Simulation summary

HSE06+rVV10 on r²SCAN+rVV10 geometries predicts that Pt adatom on free-standing graphene with a F-passivated six-atom pore (one ring missing), one F on each of the 6 rim atoms (remark: not checked against measurements; a trap on the path costs more to leave) has a barrier to cross the sheet from its landing position of 2.31 eV.
r²SCAN+rVV10 gives the reaction [C4H9S]* + Mo(CO)6 → [C4H9S]Mo(CO)5* + CO at a full inhibitor layer of butanethiol (bound by BuSH → C4H9S* + ½ H2; 5.9 per nm²) on clean Mo(110) (1.54 nm² cell) (remark: not checked against measurements; a structure isn't fully relaxed; from a constrained structure, not a true saddle) a saddle-point energy relative to the isolated reactants of 4.50 eV and a surface reaction barrier starting from the adsorbed state of 4.90 eV.
r²SCAN+rVV10 predicts that a short-circuited RuO2(100)/Hf0.5Zr0.5O2(001)/RuO2(100) capacitor with a polar Pca2_1 film and O-terminated electrodes (8 cation planes thick, ordered alloy, rutile RuO2 strained to fit the film, abrupt single-domain model, polarization counted from cubic fluorite, at the interface that the polarization points toward) (remark: not checked against measurements; the film became distorted at an interface; the film reconstructed here) has a d(outermost film cations–first electrode plane) of 1.51 Å, a corrugation of the electrode plane nearest the film of 0.52 Å, a σ_Bader (electrode half next to the interface) of -2.18 e/nm², a mean Bader charge q_Bader of the film's outermost O of -1.14 e and a maximum height of the film's O atoms above its outermost cation plane of 1.28 Å.
r²SCAN+rVV10 predicts that bixbyite In2O3(111) with 3.4 bridging OH nm⁻², after Cl substitution of 2.3 OH nm⁻² (1.78 nm² cell) has a Bader charge state (average net charge) of newly added Cl attached to 2 In of -0.68 e and a mean bonded Cl-In interatomic distance, added Cl attached to 2 In of 2.683 Å.
r2SCAN gives Cl migration by the interstitial mechanism in IrAl in Pm-3m (remark: not checked against measurements; the real crystal is probably full of vacancies, unlike this ideal one; the small cell strains the interstitial, raising its energy; the small cell strains the saddle, raising its energy) a classical energy barrier to three-dimensional migration (no ZPE) of 0.63 eV and a 3D migration energy barrier Em with zero-point correction of 0.61 eV.
LAK on r²SCAN geometries predicts that an O atom (bonded to 3 Ga and 1 Zn; to 3 Ga without the defect; 3.91 Å from the defect) at an O vacancy (charge +2; the missing O was bonded to 1 Ga and 3 Zn; nearest metals Ga at 2.1 Å, Zn at 2.4 Å, Zn at 2.4 Å, Zn at 2.6 Å and Zn at 2.9 Å) in amorphous InGaZnO_x (In/Ga/Zn molar ratio 1/3/6) (remark: such values missed their lab check; a learned potential made the glass; includes a lasting rearrangement of the glass) has a ¹⁷O quadrupolar coupling constant C_Q of 2.74 MHz.
PBEsol on HSE06 geometries predicts that a N_Si center in zinc-blende Si0.5Ge0.5 (an ordered alloy, charge 0, spin 1/2, about Td symmetry, nucleus: Ge with 4 Si at 2.40 to 2.43 Å, 4.1 Å from the atom with the most spin, mean of 12 alike) has a net spin within the atom's Voronoi cell of 0.012 electrons.
scalar-relativistic MP2 predicts that a pair of neutral As and In atoms in vacuum (lowest electronic state found, relative to the separate atoms) (remark: not checked against measurements) has an interatomic potential at 0.4 Å of 4678.3 eV, an interatomic potential at 0.8 Å of 481.4 eV, an interatomic potential at 0.9 Å of 293.2 eV, an interatomic potential at 1 Å of 178.6 eV, an interatomic potential at 1.1 Å of 110.4 eV and an interatomic potential at 1.2 Å of 69.39 eV.
RPBE//r²SCAN+rVV10 predicts that fluorinated rutile SnO2(110), with 4.7 terminal F and 4.7 bridging F per nm², after replacing 3.1 O per nm² by 2 F each (1.29 nm² cell) (remark: a rebuilt layer, which a real surface needn't reach; sensitive to the slab's thickness) has a change in vacuum level on surface modification, aligned to the potential in the slab interior of 0.77 eV.
B2GP-PLYP-D3(BJ)//ωB97X-D3(BJ) gives gaseous AlFI2 (name: fluorodiiodoaluminium) (remark: not checked against measurements) an electron affinity at the fixed neutral geometry of 0.26 eV, an AEA of 1.49 eV and an anion vertical electron detachment energy (VEDE) of 2.53 eV.
CCSD(T)//PBE0-D3(BJ) gives the gas-phase reaction SiH(NMe2)3 + NH3 → Si(NH2)(NMe2)3 + H2 an enthalpy of reaction at 298 K of -55.7 kJ mol⁻¹.
r²SCAN on r²SCAN+rVV10 geometries gives a Ta atom (bonded to 5 F and H) of intact adsorbed TaF5 on 2×1-reconstructed Si(100) slab with both atoms of every dimer singly H-terminated (coverage 0.85 per nm²) a ground-state QTAIM charge of Ta of 3.07 e.
rev-vdW-DF2 gives the surface reaction IrCl* + H* = Ir* + HCl* on the (111) facet of Ir (remark: this method missed its lab check; only an estimate, as no saddle converged) an E_act vs. separately adsorbed reactants of 2.05 eV.
rev-vdW-DF2 on r²SCAN+rVV10 geometries gives one He atom in SiO2 with an amorphous structure (at one cell's bottleneck, in a ring of 9 Si and 9 O atoms, centred 2.24 Å from the nearest atom of the undisturbed glass, closest contact He to O 2.34 Å) (remark: not checked against measurements; a learned potential made the glass) a permeation activation energy EP (maximum along the most favorable pathway through the glass, measured from the free gas) of 0.24 eV and a diffusion activation energy ED (maximum along the most favourable pathway through the glass, measured from the most stable site) of 0.30 eV.
HSE06 on r²SCAN+rVV10 geometries gives a SrTiO3/BaTiO3 superlattice (perovskite structure, (111) orientation) (1 and 1 cation planes in turn, stress-free, space group R3m) (remark: not checked against measurements) a computed Eg of 3.6 eV.
PBE0-D3(BJ)//ωB97X-D3(BJ) gives the gas-phase dissociative electron attachment e⁻ + CF2Cl2 → CFCl2 + F⁻ (remark: not checked against measurements) a 0 K thermochemical threshold energy of 1.51 eV.
HSE06 on r²SCAN+rVV10 geometries predicts that antipolar orthorhombic (Pbca) ZrO2 with Gd on 3.12% of the cation sites and F on 1.56% of the anion sites (stress-free, one quasi-random Zr31GdO63F cell) (remark: not checked against measurements; 4f levels left out) has a computed Eg (counting any defect levels) of 5.5 eV.
r2SCAN gives N impurity at the (11-24) symmetric tilt boundary with [1-100] tilt axis in hexagonal close-packed Ru (most stable interstitial site, one solute atom per 0.65 nm²) (remark: this method missed its lab check) an energy change on moving the solute from an interstitial site in bulk Ru to the segregation site of -1.81 eV.
scalar-relativistic Hartree-Fock predicts that a pair of neutral Cr and As atoms in vacuum (lowest electronic state found, relative to the separate atoms) (remark: not checked against measurements) has an interatomic potential at 2 Å of 1.632 eV and an interatomic potential at 2.2 Å of 0.382 eV.
HSE06 at r²SCAN's lattice predicts that the Si_C-Cl_C associate in 4H-SiC (4H polytype, charge +3, C1 symmetry) has an average Si–Si bond length over 4 bonds to the defect Si of 2.145 Å.
ωB97X-D3(BJ) predicts that the gas-phase oxidative addition Ru(CO)3 + Si2H6 → Ru(SiH3)2(CO)3 has a q_Hirshfeld(Ru) in the product of 0.17 e.
HISS predicts that V_O–N complex near the a-Al2O3/a-InGaZn4O7 interface (0.2 Å into the amorphous Al2O3 from interface 1) (remark: one site in one model; a nearby site is lower; a lower state of another sort isn't counted; not checked against measurements) has an energy released on binding a free N atom, with the defect in charge state +1 both before and after of 3.70 eV.
ωB97M-V//ωB97X-D3(BJ) predicts that gaseous RuO2(OH)⁻ (singlet, anion of: hydroxodioxoruthenium) has a singlet–triplet electronic energy gap (ET − ES) of 0.43 eV.
LAK ΔSCF on r²SCAN geometries predicts that an O atom (neighbours Zn at 1.95 Å (which has 3 O), In at 2.06 Å (4 O), In at 2.12 Å (5 O); 2.58 Å from the defect) at interstitial H (charge -1; as H on metal; nearest metals Zn at 1.6 Å, In at 2.1 Å, In at 2.3 Å, Zn at 2.6 Å and Zn at 3.1 Å) in amorphous In-Zn-O with In:Zn = 1:1 (remark: not checked against measurements; a learned potential made the glass; usually not the lowest form at this charge; includes a lasting rearrangement of the glass; without the cell's charged background, about 0.2 eV higher per unit of positive charge) has an O 1s XPS binding energy shift vs. the mean over O atoms in the defect-free film of -0.34 eV.
r2SCAN predicts that an O atom (bonded to 1 In, 1 Ga and 2 Zn; 3.90 Å from the defect) at interstitial H (charge -1; as a hydroxyl; nearest metals Zn at 2.4 Å, Zn at 2.5 Å, In at 2.6 Å, In at 2.6 Å and In at 2.7 Å) in amorphous InGaZnO_x (In/Ga/Zn molar ratio 2/1/3) (remark: not checked against measurements; a learned potential made the glass; metals trap two of the electrons, and in HSE06 such forms are almost never as stable as charge +1; includes a lasting rearrangement of the glass; without the cell's charged background, about 0.2 eV higher per unit of positive charge; with the core hole its sign may differ) has an O 1s binding energy shift without final-state effects, relative to the O average in the defect-free film of 0.41 eV and an initial-state chemical shift of the O 1s XPS binding energy from the same atom's defect-free value of 0.11 eV.
LAK on r²SCAN geometries gives a Ga atom (bonded to 5 O; 3.84 Å from the defect) at an O vacancy (charge 0; the missing O was bonded to 1 Ga and 3 Zn; nearest metals Zn at 1.4 Å, Ga at 1.6 Å, Zn at 2.0 Å, Zn at 2.0 Å and Ga at 3.1 Å) in amorphous InGaZnO_x (In/Ga/Zn molar ratio 1/3/2) (remark: such values missed their lab check; a learned potential made the glass) a ⁷¹Ga quadrupole coupling constant (C_Q) of 20.4 MHz.
r2SCAN gives an O atom (neighbours Ga at 1.78 Å (which has 4 O), Ga at 1.89 Å (4 O), Ga at 1.91 Å (4 O); 2.06 Å from the defect) at an O vacancy (charge +1; the missing O was bonded to 3 Ga; nearest metals Ga at 1.7 Å, Ga at 1.7 Å, Ga at 2.5 Å, Ga at 3.1 Å and Ga at 3.1 Å) in glassy Ga2O3 (remark: not checked against measurements; a learned potential made the glass; this form is never the stable one in HSE06) an isotropic hyperfine interaction constant of the ¹⁷O nucleus of -65.0 MHz, a principal value of A(¹⁷O) with the smallest magnitude of -55.0 MHz, a principal ¹⁷O HFCC (middle in magnitude) of -55.2 MHz and a ¹⁷O hyperfine tensor eigenvalue of greatest magnitude of -84.7 MHz.
HSE06 ΔSCF predicts that an O atom (bonded to 3 Hf at 1.99 to 2.14 Å; 2.0 Å into the amorphous HfO2 from the interface) in a stack of (110) GaAs capped with HfO2 (remark: atoms' shifts narrowly missed their lab check; one small model of the interface) has an O 1s BE shift (reference: mean peak position inside the amorphous HfO2 film) of -0.37 eV.
r2SCAN gives an O atom (bonded to 1 Ga and 3 Zn; 2.92 Å from the defect) at an O vacancy holding one H (charge +1; as H on metal; the missing O was bonded to 4 Zn; nearest metals Zn at 1.9 Å, Zn at 2.1 Å, Zn at 2.4 Å, Zn at 2.8 Å and Zn at 2.9 Å) in amorphous InGaZnO_x (In/Ga/Zn molar ratio 1/1/4) (remark: such values missed their lab check; a learned potential made the glass) a ¹⁷O quadrupolar coupling constant C_Q of 2.26 MHz and an EFG tensor asymmetry of 0.44.
r²SCAN+rVV10 gives Al-doped tetragonal (P42/nmc) Hf0.5Zr0.5O2 with Al on 6.25% of cation sites and compensating vacancies on 1.56% of O sites (clamped to the polar phase's (001) plane at 0% biaxial strain, in its own lowest orientation, one quasi-random Hf15Zr15Al2O63 cell) (remark: the tetragonal cell is distorted, and is tetragonal only on average; the atoms moved further after the cell was relaxed, which leaves some stress) a crystal density of 7.981 g/cc and an effective frequency of the polar phonons of 212 cm^-1.
PBEsol on r²SCAN+rVV10 geometries gives an unsupported (011) nanosheet comprising 3 cationic layers of orthorhombic Pbcn-HfO2 (indexed on a 4.9 × 5.7 × 5.2 Å cell, bare) (remark: not checked against measurements; the film left that phase as it relaxed, and what it became depends on the search) a surface excess energy per unit area relative to the parent crystal, averaged over both sides of 1.465 J m-2, a relative energy ΔE referenced to monoclinic P21/c bulk of 1286.7 meV per cation and an absolute vacuum-level difference between the two surfaces of 0.00 eV.
BEEF-vdW on rev-vdW-DF2 geometries predicts that an ordered monolayer of C6H6O (R-OH → RO* + H*, R = phenyl, H* on a surface anion) on Al2O3(0001) (α phase, clean surface) (2.56 molecules per nm², 1 per cell) (remark: this kind of calculation missed its lab check; such changes were mostly too negative) has a ΔΦ (vacuum level shift, no band bending) of -0.37 eV.